{"compound": "ordered In0.4Ga0.6Sb", "space_group": "P1", "system": "neutral V_{In} defect (site 1 of 2), 30-atom cell, chemical potentials of the pure elements", "method": "PET-OMat-S (machine-learned potential)", "energy of formation [eV]": 1.81}
{"compound": "Nb2TaN3", "space_group": "Amm2", "system": "neutral V_{N} defect (next to 2 Nb and 4 Ta), 30-atom cell, chemical potentials of the pure elements", "method": "DFT-PBEsol", "energy of formation [eV]": 4.92}
{"compound": "ordered Zr0.5Ti0.5N", "space_group": "R-3m", "system": "neutral Ti_{Zr} defect, 28-atom cell, chemical potentials of the pure elements", "method": "DFT-PBEsol", "energy of formation [eV]": 0.11}
{"compound": "Nb3S4", "space_group": "P63/m", "system": "neutral V_{S} defect (6-fold site), niobium-rich, 28 atoms/cell", "method": "PET-MAD-S 1.6 (machine-learned potential)", "energy of formation [eV]": 1.35}